tetragonal NbTiO4 (space group #119), (100) surface, 5.9 Å thick film / DFT (PBEsol) / density of electronic states g(E) within roughly 0.2 eV on either side of the Fermi level: 0.374 states/eV per atom / spin polarisation in the vicinity of the Fermi level: 7.97 % / highest spin magnetic moment among all atomic sites: 0.033 μ_B
rhombohedral PdCoOSe (space group #160), (11-20) surface, 4.8 Å thick film / DFT (PBE) / density of electronic states g(E) within roughly 0.2 eV on either side of the Fermi level: 1.074 states/eV per atom
rhombohedral AgCuAl2 (space group #160), (11-20) surface, 8.6 Å thick film / DFT (r2SCAN) / density of electronic states g(E) within roughly 0.2 eV on either side of the Fermi level: 0.352 states/eV per atom
rhombohedral CuAl2S4 (space group #160) / PBE+D3(BJ) / density of electronic states g(E) within roughly 0.2 eV on either side of the Fermi level: 0.240 states/eV per atom
ε-manganese / DFT (PBEsol) / density of electronic states g(E) within roughly 0.2 eV on either side of the Fermi level: 1.367 states/eV per atom / mean carrier speed at the Fermi energy: 3.218 10⁵ m/s
orthorhombic ordered Mo0.5W0.5Si2 (space group #65), (100) surface, 6.8 Å thick film / DFT (r2SCAN) / density of electronic states g(E) within roughly 0.2 eV on either side of the Fermi level: 0.578 states/eV per atom
Zr2TaC3 (space group I4/mmm), (001) surface, 13.8 Å film / DFT (PBEsol) / density of electronic states g(E) within roughly 0.2 eV on either side of the Fermi level: 0.192 states/eV per atom
monoclinic Cr2MoS6 (space group #12) / PBE+D3(BJ) / density of electronic states g(E) within roughly 0.2 eV on either side of the Fermi level: 0.497 states/eV per atom / spin polarisation in the vicinity of the Fermi level: 31.73 % / highest spin magnetic moment among all atomic sites: 1.293 μ_B
hcp La (space group P63/mmc), (0001) surface, 8.9 Å film / DFT (LDA) / density of electronic states g(E) within roughly 0.2 eV on either side of the Fermi level: 2.317 states/eV per atom
hexagonal niobium monosulfide (space group #187), (11-20) surface, 4.9 Å thick film / WC / density of electronic states g(E) within roughly 0.2 eV on either side of the Fermi level: 0.211 states/eV per atom
HfSeTe (space group P3m1) / rev-vdW-DF2 / density of electronic states g(E) within roughly 0.2 eV on either side of the Fermi level: 0.154 states/eV per atom / mean carrier speed at the Fermi energy: 3.575 10⁵ m/s
molybdenum, (110)-oriented slab, approximately 9 Å thick / revPBE / density of electronic states g(E) within roughly 0.2 eV on either side of the Fermi level: 0.969 states/eV per atom
Pt2Ga3 (space group P-3m1), (0001) surface, 15.8 Å film / DFT (PBEsol) (remark: doubtful) / density of electronic states g(E) within roughly 0.2 eV on either side of the Fermi level: 0.220 states/eV per atom
cubic Fe3Ni (space group #225) / DFT (PBEsol) / density of electronic states g(E) within roughly 0.2 eV on either side of the Fermi level: 1.201 states/eV per atom / mean carrier speed at the Fermi energy: 2.047 10⁵ m/s / spin polarisation in the vicinity of the Fermi level: -63.10 % / highest spin magnetic moment among all atomic sites: 2.633 μ_B
AgCu4Al5 (space group Cm) / PBEsol+D3(BJ) / density of electronic states g(E) within roughly 0.2 eV on either side of the Fermi level: 0.218 states/eV per atom
TiPt3, (111)-oriented slab, ~9 Å thick, outermost Pt replaced by Ir / vdW-DF-cx / density of electronic states g(E) within roughly 0.2 eV on either side of the Fermi level: 0.859 states/eV per atom
CoZnTe2 (space group R3m) / DFT (PBEsol) / density of electronic states g(E) within roughly 0.2 eV on either side of the Fermi level: 0.669 states/eV per atom / mean carrier speed at the Fermi energy: 3.506 10⁵ m/s / spin polarisation in the vicinity of the Fermi level: -11.32 % / highest spin magnetic moment among all atomic sites: 1.248 μ_B
monoclinic ordered NiGe0.5Si0.5 (space group #11), (001) surface, 17.0 Å thick film / DFT (LDA) / density of electronic states g(E) within roughly 0.2 eV on either side of the Fermi level: 0.350 states/eV per atom
monoclinic NbWMoS6 (space group #8), 2D sheet, thickness 1 layer / DFT (PBEsol) / density of electronic states g(E) within roughly 0.2 eV on either side of the Fermi level: 0.369 states/eV per atom
NiAl5 (space group C2/m), (100) surface, 13.3 Å film / DFT (LDA) / density of electronic states g(E) within roughly 0.2 eV on either side of the Fermi level: 0.434 states/eV per atom
tetragonal CoPd5I2 (space group #139), 2D sheet, 2 ML / DFT (LDA) / density of electronic states g(E) within roughly 0.2 eV on either side of the Fermi level: 1.442 states/eV per atom / spin polarisation in the vicinity of the Fermi level: -58.63 % / highest spin magnetic moment among all atomic sites: 2.288 μ_B
tetragonal Ti2HfCN2 (space group #139) / DFT (r2SCAN) / density of electronic states g(E) within roughly 0.2 eV on either side of the Fermi level: 0.370 states/eV per atom
GaSbP6 (space group R3m), (11-20) surface, 10.9 Å film / DFT (PBEsol) / density of electronic states g(E) within roughly 0.2 eV on either side of the Fermi level: 0.185 states/eV per atom
WC-type tungsten mononitride, (11-20) surface, 5.7 Å thick film / DFT (PBEsol) / density of electronic states g(E) within roughly 0.2 eV on either side of the Fermi level: 0.333 states/eV per atom
LiGa3 (space group Pm-3m), (111) surface, 7.0 Å film / DFT (PBE) (remark: doubtful) / density of electronic states g(E) within roughly 0.2 eV on either side of the Fermi level: 0.394 states/eV per atom
orthorhombic WMo2 (space group #69) / WC / density of electronic states g(E) within roughly 0.2 eV on either side of the Fermi level: 0.570 states/eV per atom / mean carrier speed at the Fermi energy: 7.419 10⁵ m/s
α-chromium, (111) surface, 6.5 Å thick film / DFT (r2SCAN) / density of electronic states g(E) within roughly 0.2 eV on either side of the Fermi level: 1.269 states/eV per atom
tetragonal Co2NiSi6 (space group #139) / DFT (PBEsol) / density of electronic states g(E) within roughly 0.2 eV on either side of the Fermi level: 0.258 states/eV per atom
orthorhombic TiTaCoAl3 (space group #38), (010) surface, 5.5 Å thick film / DFT (PBEsol) / density of electronic states g(E) within roughly 0.2 eV on either side of the Fermi level: 0.875 states/eV per atom
beta-FeB (space group Pnma), (001) surface, 4.0 Å film / DFT (LDA) / density of electronic states g(E) within roughly 0.2 eV on either side of the Fermi level: 0.584 states/eV per atom / spin polarisation in the vicinity of the Fermi level: -28.58 % / highest spin magnetic moment among all atomic sites: 2.213 μ_B
orthorhombic ordered Hf0.5Ti0.5Si2 (space group #22), (110) surface, 8.5 Å thick film / DFT (PBEsol) / density of electronic states g(E) within roughly 0.2 eV on either side of the Fermi level: 0.593 states/eV per atom
TaNbAsP (space group Imm2) / DFT (PBE) / density of electronic states g(E) within roughly 0.2 eV on either side of the Fermi level: 0.176 states/eV per atom